First-principles data

Formula, Symmetry, Case, Functional, Remark, Result
gas-phase dissociative electron attachment e⁻ + Sb(vinyl)2 → Sb(vinyl)⁻ + C2H3, -, -, PBE0-D3(BJ)//ωB97X-D3(BJ), not checked against measurements, thermochemical threshold energy at 0 K 1.53 eV
low quartz (silica), -, "point defect Cd(Si), net spin 1 μB at charge -1 and 0 μB at charge -2", r2SCAN meta-GGA, -, mass-weighted displacement ΔQ between the charge states (-1/-2) 1.95 amu^½ Å; largest displacement of an atom between the charge states (-1/-2) 0.19 Å
a-Si3N4 with an areal density of 4.3 per nm² for NH2 and 4.3 per nm² for NH, -, "MoO2Cl2 adsorbed on a full inhibitor layer of acetic acid (bound by AcOH + NH2* → C2H3O2* + NH3; 4.3 per nm²), less one molecule per cell,, 1.16 nm² cell", transition-state theory on rev-vdW-DF2//r2SCAN+rVV10, not checked against measurements; one patch of a glass that a learned potential made; the slab has a lower form; with estimated vibrations, Arrhenius activation energy of molecular desorption (400 °C) 1.06 eV; log10 of the rate constant of molecular desorption in s⁻¹ (250 °C) 7.4; log10 of the rate constant of molecular desorption in s⁻¹ (400 °C) 9.7; log10 of the rate constant of molecular desorption in s⁻¹ (550 °C) 11.2
aqueous cleavage of the Si-H bond of Si(OSiH3)3-H (a cluster model of silicon's native oxide) by water (helped by NH3), -, "3 further explicit waters, etchant at 1 mol/L, associative path", LC-ωPBE-D3(BJ)/SMD//B3LYP-D4, this method missed its lab check, "Gibbs energy of the reactant complex relative to the separated reactants (25 °C) 37.7 kJ/mol; Gibbs energy of the first transition state relative to the separated reactants (Si-O forms and H transfer, 25 °C) 54.0 kJ/mol; Gibbs energy of the intermediate relative to the separated reactants (adduct, 25 °C) 38.0 kJ/mol; Gibbs energy of the second transition state relative to the separated reactants (Si-H breaks and H transfer, 25 °C) 82.2 kJ/mol; Gibbs energy of the product complex relative to the separated reactants (25 °C) -60.1 kJ/mol"
ligand substitution in aqueous medium ([WO2(OH)2(H2O)2] + C2H4O3 ⇄ [WO(C2H2O3)(OH)2(H2O)] + 2 H2O), -, "ligand, in any protonation state: glycolate", PBE0-D3(BJ)/SMD//B3LYP-D4 with no outer waters, "not checked against measurements, and ωB97M-V/SMD's mean absolute error on binding constants is 8.1 log units", log10 of the equilibrium constant at 25 °C 5.1
a single H adatom on Mo(110), -, -, r2SCAN+rVV10, -, distance to the nearest Mo atom (at its lowest site) 1.93 Å; height above the clean surface's outermost atom (at its lowest site) 1.12 Å; Bader charge (at its lowest site) -0.50 e; magnitude of its Hirshfeld spin moment (at its lowest site) 0.00 μB
baddeleyite-type hafnia, -, "V(O)–Mg(Hf) pair, in its lowest form at each charge", r2SCAN meta-GGA, its two charges lie on unlike sites or axes; not checked against measurements, transition level above valence band (-1/-2) 4.24 eV; pressure coefficient of the transition level's height above the valence band (-1/-2) 6 meV/GPa; pressure coefficient of the transition level's depth below the conduction band (-1/-2) 0 meV/GPa
gas-phase dissociation GaMe(NH3) → GaMe + NH3, -, -, CCSD(T)//ωB97X-D3(BJ), not checked against measurements, bond dissociation energy at 0 K 0.29 eV
polar o-ZrO2 with 6.25% of the cations replaced by Y and 1.56% of the O sites left vacant as compensation, -, "(001) film at -3% biaxial strain, one quasi-random Zr30Y2O63 cell, uniform polarization reversal with oxygen crossing the cation planes, through Pbcm", r2SCAN+rVV10, this method missed its lab check; real films switch at far lower fields, intrinsic coercive field from the path's steepest slope (forward) 15.7 MV/cm; intrinsic coercive field from the path's steepest slope (backward) 15.1 MV/cm
homolytic cleavage of the Pb–O bond in gaseous PbO, -, -, PBE0-D3(BJ)//ωB97X-D3(BJ), not checked against measurements; an atom's spin-orbit lowering may be too small, bond dissociation energy at 0 K 3.83 eV
the gas-phase dissociative electron attachment e⁻ + FCN → CF⁻ + N, -, parent molecule: cyanogen fluoride, ωB97M-V//ωB97X-D3(BJ), not checked against measurements, thermochemical threshold energy at 0 K 6.78 eV
"In-doped layered hexagonal AlN (8.33% of cation sites, layers held flat)", -, "stress-free, one quasi-random Al44In4N48 cell", r2SCAN+rVV10, not checked against measurements, energy relative to the wurtzite phase 266.4 meV per formula unit
bond scission of adsorbed Ta(CH3)2Cl that gives Ta(CH3)Cl* and CH3* on the Si-terminated (10-12) surface of TaSi2, -, -, optB88-vdW//rev-vdW-DF2, this method puts whole depositions too far uphill; the surface itself rearranges, reaction energy (each species adsorbed separately) -0.56 eV
"NH2/NH3-terminated AlN(0001), with NH2 on 3/4 and NH3 on 1/4 of the topmost Al atoms", -, "reaction N-H* + HfCp2Cl2 → N-Hf(C5H5)Cl2* + CpH (with that N pulled off the surface, so that the unit has no bond to the surface; HfCp2Cl2 = dichlorobis(cyclopentadienyl)hafnium), 1.00 nm² cell, gas at 10 Pa", transition-state theory on HSE06-D3(BJ)//r2SCAN+rVV10, "r2SCAN+rVV10 missed its lab check on sticking probabilities; a higher saddle may lie on the way; a lower path may exist; a product has no bond to the surface, and might desorb; the polar slab has an unscreened field; with estimated vibrations", "log10 of the net rate per site in s⁻¹, ignoring competing reactions (150 °C) -28.6; log10 of the net rate per site in s⁻¹, ignoring competing reactions (250 °C) -23.4; log10 of the net rate per site in s⁻¹, ignoring competing reactions (350 °C) -19.8; log10 of the net rate per site in s⁻¹, ignoring competing reactions (450 °C) -17.2"
the gas-phase abstraction MoOCl4 + SiH3 → MoOCl3 + SiH3Cl, -, -, ωB97X-D3(BJ), -, Hirshfeld charge on the Mo in the first product 0.76 e; Si-Cl distance (new bond in the second product) 2.05 Å; Si-Cl Mayer bond order (new bond in the second product) 1.13; Hirshfeld charge on the Si in the second product 0.34 e
Al on Hf's site in a stack of monoclinic HfO2(010) between W(110) electrodes, -, "3.0 Å from the electrode's outer plane at interface 1, at a site bonded to 5 O, 9.4×10¹³ per cm²", r2SCAN meta-GGA, one site in one model; not checked against measurements, formation energy at the electrode's Fermi level (against fcc Al and hcp Hf) 0.82 eV
2H-WSe2, P63/mmc, interstitial Cl, r2SCAN+rVV10, -, Bader charge of the Cl atom (defect charge +1) -0.27 e; Bader charge of the Cl atom (defect charge -1) -0.58 e
amorphous-phase InGaZnO4, -, "O atom (bonded to 1 In, 1 Ga and 2 Zn; 3.89 Å from the defect) at interstitial H (charge +1; as a hydroxyl; nearest metals Zn at 2.4 Å, In at 2.7 Å, In at 2.9 Å, Zn at 2.9 Å and In at 2.9 Å)", HSE06 on r2SCAN geometries, such values missed their lab check; a learned potential made the glass; includes a lasting rearrangement of the glass, quadrupole coupling C_Q of ¹⁷O -2.88 MHz
non-crystalline In–Ga–Zn oxide with [In]:[Ga]:[Zn] = 1:3:2, -, "O atom (bonded to 1 In and 3 Zn; 3.43 Å from the defect) at an O vacancy (charge 0; the missing O was bonded to 2 In and 1 Ga; nearest metals In at 1.6 Å, Ga at 1.9 Å, In at 2.0 Å, Ga at 3.2 Å and Ga at 3.2 Å)", HSE06 on r2SCAN geometries, such values missed their lab check; a learned potential made the glass, quadrupole coupling C_Q of ¹⁷O -3.02 MHz
amorphous ternary oxide containing indium and zinc in a mole ratio of 5 to 1, -, "In atom (bonded to 5 O; 2.74 Å from the defect) at an O vacancy (charge +2; the missing O was bonded to 3 In; nearest metals In at 2.0 Å, In at 2.3 Å, In at 2.7 Å, In at 3.2 Å and In at 3.3 Å)", r2SCAN meta-GGA, "such values missed their lab check, which had only other elements; a learned potential made the glass", quadrupole coupling C_Q of ¹¹⁵In 362 MHz; field-gradient asymmetry η 0.87
gaseous BaO, -, name: barium monoxide, binary-encounter-Bethe (BEB) theory on Hartree-Fock orbitals with an ωB97M-V threshold, "not checked against measurements; too low, as an outer core shell is left out", peak total electron-impact ionization cross section 8.82 Å²; electron energy at the peak of the ionization cross section 52 eV
"initially bare Ir(111), after adsorbing 23.6 F per nm²", -, 0.76 nm² cell, r2SCAN+rVV10, "a rebuilt layer, which a real surface needn't reach; this method missed its lab check on level shifts", work function 8.27 eV; change in work function from the unmodified surface 2.62 eV
oxygen vacancy in Pt(111)/a-SiO2/Pt(111) stack, -, "1.7 Å from the electrode's outer plane at interface 2, at a site bonded to 2 Pt + 1 Si, 9.9×10¹³ per cm²", LAK, one site in one model; includes a wider rearrangement of the stack; another form of the defect shifts it differently; run without spin; only its sign was checked against measurements, shift of the electron barrier (positive if the effective work function rises) -0.20 eV
intermediate in the aqueous cleavage of the B-F bond of [B(OH)3-F]⁻ by acid hydrolysis with H3O⁺, -, "3 further explicit waters, etchant at 1 mol/L, dissociative path; at this point: with the bond broken and nothing in its place", B3LYP-D4/C-PCM, -, B-F distance (bond to the leaving group) 4.781 Å
wurtzite GaN with Li on 12.5% of the cation sites and Zr on 25% of the cation sites, -, "stress-free, one quasi-random Ga30Zr12Li6N48 cell", DFT (PBEsol), the same calculation in HSE06 missed its lab check, computed band gap (counting any defect levels) 1.60 eV
pristine Ru(0001), -, "reaction HfCp2Cl2 → C10H9Cl2Hf* + H* (by C-H scission; HfCp2Cl2 = dichlorobis(cyclopentadienyl)hafnium) at a full inhibitor layer of (dimethylamino)trimethylsilane (bound by SiMe3(NMe2) → SiC5H14N* + ½ H2; 1.9 per nm²), 1.57 nm² cell, gas at 10 Pa", transition-state theory on optB88-vdW//r2SCAN+rVV10, "not checked against measurements; an unconfirmed saddle; assumes that the H is carried off; the inhibitors move aside, over an unknown barrier; with estimated vibrations", "log10 of the net rate per site in s⁻¹, ignoring competing reactions (150 °C) 2.6; log10 of the net rate per site in s⁻¹, ignoring competing reactions (250 °C) 1.8; log10 of the net rate per site in s⁻¹, ignoring competing reactions (350 °C) 1.3"
amorphous SiO2 with one OH group to six Si (modelled as Si36O75H6), -, "reaction Si-OH + NH3 → Si-NH2 + H2O of one molecule with one Si-OH bond, at one 1.62 Å bond picked for a low product, with the attacked Si bonded to 4 O, and the leaving O to 1 H and 1 Si at an angle of 114° to the bond", r2SCAN+rVV10, the glass is a bond-switching model; other bonds change too, zero-point correction to the energy of the molecule beside the bond before it reacts (relative to the free gas and the empty glass) 0.17 eV
bare (100)-oriented germanium surface with asymmetric dimers in a primitive (2×2) pattern, -, "C atom (bonded to 2 H, O and C) of intact adsorbed EtOH, coverage 0.78 per nm²", r2SCAN ΔSCF on r2SCAN+rVV10 geometries, "less sure, as electrons probably drifted into a level that the hole pulls down", "core-level C 1s binding energy (from the vacuum level of the adsorbate-free surface, calibrated to one measured line) 291.78 eV"
Zn at the coincidence interface of Cu(111) with Ta-terminated trigonal Ta2N(0001), -, "one solute atom per 0.72 nm², matched at 13:9 surface cells, rotated by 13.9°, Ta2N strained by -1.2% and -1.2%", DFT (PBEsol), "the same calculation in r2SCAN missed its lab check; an idealized interface, with no sites tried inside the Ta2N; the conductor would break within itself first", Rice-Wang change in the work of separation per solute atom (negative if embrittling) (solute on the Ta2N fracture surface) 0.02 eV
isolated neutral As–Pb atom pair, -, "lowest electronic state found, relative to the separate atoms", scalar-relativistic LDA, not checked against measurements, interaction energy (0.35 Å apart) 9290.4 eV; interaction energy (0.4 Å apart) 6416.2 eV; interaction energy (0.45 Å apart) 4533.0 eV; interaction energy (0.5 Å apart) 3230.7 eV; interaction energy (0.6 Å apart) 1721.3 eV; interaction energy (0.7 Å apart) 991.4 eV
B2 ruthenium aluminide, Pm-3m, point defect Nb(Ru), r2SCAN meta-GGA, not checked against measurements, relaxation volume 7.3 Å³; slope of the formation energy with tensile biaxial strain in the (001) plane -108 meV/%; slope of the formation energy with tensile strain under uniaxial stress along [100] -37 meV/%
the gas-phase dissociation CH2FCHF → CHF=CHF + H, -, "parent molecule: 1,2-difluoroethyl radical", r2SCAN-D4//ωB97X-D3(BJ), not checked against measurements, bond dissociation energy at 0 K 1.78 eV